Relaxed structures from a DFT study of Ir(C2H4)Cp adsorbed on Ir(100)

They can include metastable forms and reference structures, such as a clean host or a free molecule. Learned potentials proposed many of the starting structures, and made any amorphous part.

A slab (C7H9Ir81), relaxed in rev-vdW-DF2 with the first 48 atoms held:
97
Lattice="10.9144 0 0 0 10.9144 0 0 0 25" pbc="T T F"
Ir 0 0 6
Ir 2.729 0 6
Ir 5.457 0 6
Ir 8.186 0 6
Ir 0 2.729 6
Ir 2.729 2.729 6
Ir 5.457 2.729 6
Ir 8.186 2.729 6
Ir 0 5.457 6
Ir 2.729 5.457 6
Ir 5.457 5.457 6
Ir 8.186 5.457 6
Ir 0 8.186 6
Ir 2.729 8.186 6
Ir 5.457 8.186 6
Ir 8.186 8.186 6
Ir 1.364 1.364 7.929
Ir 4.093 1.364 7.929
Ir 6.822 1.364 7.929
Ir 9.55 1.364 7.929
Ir 1.364 4.093 7.929
Ir 4.093 4.093 7.929
Ir 6.822 4.093 7.929
Ir 9.55 4.093 7.929
Ir 1.364 6.822 7.929
Ir 4.093 6.822 7.929
Ir 6.822 6.822 7.929
Ir 9.55 6.822 7.929
Ir 1.364 9.55 7.929
Ir 4.093 9.55 7.929
Ir 6.822 9.55 7.929
Ir 9.55 9.55 7.929
Ir 0 0 9.859
Ir 2.729 0 9.859
Ir 5.457 0 9.859
Ir 8.186 0 9.859
Ir 0 2.729 9.859
Ir 2.729 2.729 9.859
Ir 5.457 2.729 9.859
Ir 8.186 2.729 9.859
Ir 0 5.457 9.859
Ir 2.729 5.457 9.859
Ir 5.457 5.457 9.859
Ir 8.186 5.457 9.859
Ir 0 8.186 9.859
Ir 2.729 8.186 9.859
Ir 5.457 8.186 9.859
Ir 8.186 8.186 9.859
Ir 4.087 1.372 11.832
Ir 6.821 1.369 11.817
Ir 9.556 1.372 11.832
Ir 1.364 4.077 11.83
Ir 4.089 4.086 11.833
Ir 6.822 4.094 11.809
Ir 9.555 4.085 11.833
Ir 1.364 6.834 11.807
Ir 4.099 6.827 11.811
Ir 6.822 6.827 11.804
Ir 9.544 6.826 11.811
Ir 6.822 9.55 11.8
Ir 1.364 9.568 11.813
Ir 4.101 9.556 11.801
Ir 9.542 9.556 11.801
Ir 1.364 1.381 11.867
Ir 5.47 2.735 13.644
Ir 8.173 2.734 13.644
Ir 0.006 5.483 13.645
Ir 2.723 5.483 13.645
Ir 5.477 5.467 13.634
Ir 8.166 5.467 13.634
Ir 2.736 8.205 13.619
Ir 5.46 8.186 13.633
Ir 8.183 8.186 13.633
Ir 10.907 8.205 13.619
Ir 5.469 10.91 13.629
Ir 8.174 10.91 13.628
Ir 2.809 10.881 13.684
Ir 10.834 10.881 13.684
Ir 2.757 2.777 13.833
Ir 10.886 2.777 13.833
Ir 1.364 1.126 15.433
C 0.612 5.16 15.647
C 2.117 5.159 15.647
C 0.177 3.738 15.826
C 2.552 3.737 15.826
H 3.523 3.584 16.308
H 10.12 3.585 16.308
H 0.107 5.927 16.25
H 2.622 5.927 16.25
C 1.364 2.989 16.368
H 0.445 9.629 16.402
H 2.286 9.634 16.41
C 1.363 10.194 16.581
C 1.357 0.407 17.44
H 1.364 2.877 17.467
H 0.432 0.71 17.942
H 2.274 0.713 17.952

A slab (C7H9Ir81), relaxed in rev-vdW-DF2 with the first 48 atoms held:
97
Lattice="10.9144 0 0 0 10.9144 0 0 0 25" pbc="T T F"
Ir 0 0 6
Ir 2.729 0 6
Ir 5.457 0 6
Ir 8.186 0 6
Ir 0 2.729 6
Ir 2.729 2.729 6
Ir 5.457 2.729 6
Ir 8.186 2.729 6
Ir 0 5.457 6
Ir 2.729 5.457 6
Ir 5.457 5.457 6
Ir 8.186 5.457 6
Ir 0 8.186 6
Ir 2.729 8.186 6
Ir 5.457 8.186 6
Ir 8.186 8.186 6
Ir 1.364 1.364 7.929
Ir 4.093 1.364 7.929
Ir 6.822 1.364 7.929
Ir 9.55 1.364 7.929
Ir 1.364 4.093 7.929
Ir 4.093 4.093 7.929
Ir 6.822 4.093 7.929
Ir 9.55 4.093 7.929
Ir 1.364 6.822 7.929
Ir 4.093 6.822 7.929
Ir 6.822 6.822 7.929
Ir 9.55 6.822 7.929
Ir 1.364 9.55 7.929
Ir 4.093 9.55 7.929
Ir 6.822 9.55 7.929
Ir 9.55 9.55 7.929
Ir 0 0 9.859
Ir 2.729 0 9.859
Ir 5.457 0 9.859
Ir 8.186 0 9.859
Ir 0 2.729 9.859
Ir 2.729 2.729 9.859
Ir 5.457 2.729 9.859
Ir 8.186 2.729 9.859
Ir 0 5.457 9.859
Ir 2.729 5.457 9.859
Ir 5.457 5.457 9.859
Ir 8.186 5.457 9.859
Ir 0 8.186 9.859
Ir 2.729 8.186 9.859
Ir 5.457 8.186 9.859
Ir 8.186 8.186 9.859
Ir 1.363 1.364 11.809
Ir 4.088 1.364 11.817
Ir 6.822 1.364 11.8
Ir 9.544 1.364 11.804
Ir 1.372 4.097 11.833
Ir 4.085 4.099 11.832
Ir 6.816 4.085 11.801
Ir 9.545 4.087 11.811
Ir 1.381 6.822 11.83
Ir 6.804 6.822 11.812
Ir 9.538 6.822 11.807
Ir 1.372 9.546 11.833
Ir 4.085 9.545 11.832
Ir 6.816 9.558 11.801
Ir 9.545 9.556 11.811
Ir 4.076 6.822 11.867
Ir 2.723 0.013 13.644
Ir 5.461 0.012 13.628
Ir 8.186 0.003 13.633
Ir 10.904 0.02 13.634
Ir 2.723 2.716 13.644
Ir 5.461 2.716 13.628
Ir 8.186 2.726 13.633
Ir 10.904 2.709 13.634
Ir 8.166 5.45 13.619
Ir 10.889 5.463 13.645
Ir 8.166 8.193 13.619
Ir 10.889 8.18 13.645
Ir 5.49 5.377 13.683
Ir 5.491 8.267 13.683
Ir 2.68 5.429 13.834
Ir 2.68 8.214 13.834
Ir 4.331 6.822 15.433
C 0.297 6.069 15.647
C 0.298 7.575 15.647
C 1.719 5.634 15.826
C 1.72 8.009 15.826
H 1.872 4.663 16.308
H 10.444 5.565 16.25
H 10.445 8.079 16.25
H 1.873 8.98 16.309
H 6.748 5.918 16.399
C 2.468 6.821 16.369
H 6.732 7.759 16.411
C 6.178 6.832 16.58
C 5.051 6.816 17.44
H 2.581 6.821 17.468
H 4.755 5.888 17.94
H 4.738 7.73 17.955

A slab (C7H9Ir81), relaxed in rev-vdW-DF2 with the first 48 atoms held:
97
Lattice="10.9144 0 0 0 10.9144 0 0 0 25" pbc="T T F"
Ir 0 0 6
Ir 2.729 0 6
Ir 5.457 0 6
Ir 8.186 0 6
Ir 0 2.729 6
Ir 2.729 2.729 6
Ir 5.457 2.729 6
Ir 8.186 2.729 6
Ir 0 5.457 6
Ir 2.729 5.457 6
Ir 5.457 5.457 6
Ir 8.186 5.457 6
Ir 0 8.186 6
Ir 2.729 8.186 6
Ir 5.457 8.186 6
Ir 8.186 8.186 6
Ir 1.364 1.364 7.929
Ir 4.093 1.364 7.929
Ir 6.822 1.364 7.929
Ir 9.55 1.364 7.929
Ir 1.364 4.093 7.929
Ir 4.093 4.093 7.929
Ir 6.822 4.093 7.929
Ir 9.55 4.093 7.929
Ir 1.364 6.822 7.929
Ir 4.093 6.822 7.929
Ir 6.822 6.822 7.929
Ir 9.55 6.822 7.929
Ir 1.364 9.55 7.929
Ir 4.093 9.55 7.929
Ir 6.822 9.55 7.929
Ir 9.55 9.55 7.929
Ir 0 0 9.859
Ir 2.729 0 9.859
Ir 5.457 0 9.859
Ir 8.186 0 9.859
Ir 0 2.729 9.859
Ir 2.729 2.729 9.859
Ir 5.457 2.729 9.859
Ir 8.186 2.729 9.859
Ir 0 5.457 9.859
Ir 2.729 5.457 9.859
Ir 5.457 5.457 9.859
Ir 8.186 5.457 9.859
Ir 0 8.186 9.859
Ir 2.729 8.186 9.859
Ir 5.457 8.186 9.859
Ir 8.186 8.186 9.859
Ir 1.363 1.365 11.809
Ir 4.088 1.364 11.817
Ir 6.822 1.364 11.8
Ir 9.544 1.364 11.804
Ir 1.372 4.098 11.834
Ir 4.085 4.098 11.832
Ir 6.816 4.085 11.801
Ir 9.546 4.087 11.811
Ir 1.381 6.822 11.83
Ir 6.804 6.822 11.812
Ir 9.538 6.822 11.807
Ir 1.371 9.546 11.832
Ir 4.085 9.544 11.832
Ir 6.816 9.558 11.801
Ir 9.545 9.556 11.811
Ir 4.076 6.821 11.867
Ir 2.723 0.013 13.643
Ir 5.461 0.012 13.629
Ir 8.186 0.003 13.633
Ir 10.904 0.02 13.634
Ir 2.723 2.715 13.644
Ir 5.462 2.716 13.628
Ir 8.186 2.726 13.633
Ir 10.904 2.709 13.634
Ir 8.167 5.45 13.618
Ir 10.889 5.463 13.645
Ir 8.166 8.193 13.619
Ir 10.889 8.18 13.645
Ir 5.491 5.376 13.683
Ir 5.491 8.266 13.684
Ir 2.679 5.429 13.834
Ir 2.68 8.214 13.834
Ir 4.331 6.82 15.432
C 0.297 6.07 15.647
C 0.297 7.576 15.647
C 1.719 5.635 15.826
C 1.72 8.01 15.825
H 1.872 4.664 16.309
H 10.444 5.566 16.25
H 10.444 8.08 16.25
H 1.873 8.982 16.308
H 6.725 5.868 16.414
C 2.468 6.823 16.368
H 6.754 7.708 16.396
C 6.177 6.799 16.58
C 5.051 6.825 17.44
H 2.581 6.824 17.467
H 4.761 7.755 17.938
H 4.733 5.914 17.957

A slab (C7H9Ir81), relaxed in rev-vdW-DF2 with the first 48 atoms held:
97
Lattice="10.9144 0 0 0 10.9144 0 0 0 25" pbc="T T F"
Ir 0 0 6
Ir 2.729 0 6
Ir 5.457 0 6
Ir 8.186 0 6
Ir 0 2.729 6
Ir 2.729 2.729 6
Ir 5.457 2.729 6
Ir 8.186 2.729 6
Ir 0 5.457 6
Ir 2.729 5.457 6
Ir 5.457 5.457 6
Ir 8.186 5.457 6
Ir 0 8.186 6
Ir 2.729 8.186 6
Ir 5.457 8.186 6
Ir 8.186 8.186 6
Ir 1.364 1.364 7.929
Ir 4.093 1.364 7.929
Ir 6.822 1.364 7.929
Ir 9.55 1.364 7.929
Ir 1.364 4.093 7.929
Ir 4.093 4.093 7.929
Ir 6.822 4.093 7.929
Ir 9.55 4.093 7.929
Ir 1.364 6.822 7.929
Ir 4.093 6.822 7.929
Ir 6.822 6.822 7.929
Ir 9.55 6.822 7.929
Ir 1.364 9.55 7.929
Ir 4.093 9.55 7.929
Ir 6.822 9.55 7.929
Ir 9.55 9.55 7.929
Ir 0 0 9.859
Ir 2.729 0 9.859
Ir 5.457 0 9.859
Ir 8.186 0 9.859
Ir 0 2.729 9.859
Ir 2.729 2.729 9.859
Ir 5.457 2.729 9.859
Ir 8.186 2.729 9.859
Ir 0 5.457 9.859
Ir 2.729 5.457 9.859
Ir 5.457 5.457 9.859
Ir 8.186 5.457 9.859
Ir 0 8.186 9.859
Ir 2.729 8.186 9.859
Ir 5.457 8.186 9.859
Ir 8.186 8.186 9.859
Ir 1.358 1.356 11.843
Ir 4.107 1.352 11.849
Ir 6.812 1.371 11.808
Ir 9.561 1.376 11.809
Ir 1.367 4.09 11.809
Ir 4.098 4.088 11.805
Ir 6.818 4.095 11.793
Ir 9.561 4.101 11.802
Ir 1.362 6.822 11.827
Ir 4.1 6.822 11.816
Ir 6.83 6.813 11.802
Ir 9.562 6.822 11.823
Ir 1.347 9.548 11.835
Ir 6.832 9.547 11.812
Ir 9.564 9.547 11.847
Ir 4.111 9.561 11.841
Ir 8.188 0.121 13.622
Ir 0 2.749 13.642
Ir 2.736 2.749 13.64
Ir 5.462 2.747 13.638
Ir 8.184 2.76 13.62
Ir 0.008 5.441 13.64
Ir 2.739 5.438 13.636
Ir 8.184 5.441 13.627
Ir 5.457 5.452 13.633
Ir 5.48 8.158 13.625
Ir 8.162 8.097 13.667
Ir 2.735 8.191 13.659
Ir 2.73 10.902 13.669
Ir 5.542 10.89 13.73
Ir 0.023 0.03 13.825
Ir 0.026 8.147 13.811
Ir 9.14 9.593 15.405
C 2.317 8.789 15.661
C 2.318 10.295 15.668
C 0.895 8.353 15.828
C 0.9 10.734 15.839
C 6.107 10.738 15.823
H 6.184 0.884 16.104
H 5.174 10.32 16.238
H 0.731 0.777 16.341
H 0.722 7.394 16.326
H 3.077 8.286 16.275
C 0.102 9.542 16.271
H 3.074 10.796 16.288
C 7.301 9.962 16.363
H 7.005 8.952 16.699
H 7.73 10.521 17.224
H 10.627 9.532 17.318
